Simulation summary

formula & space group & system & method & net spin moment of the cell [μB] & largest spin moment on one atom [μB] \\
\hline
Sc3InAl4N8 & Pm & neutral vacancy on the Al sublattice (site 3 of 4), 48-atom cell & HLE16 & 2.999 & 0.639 \\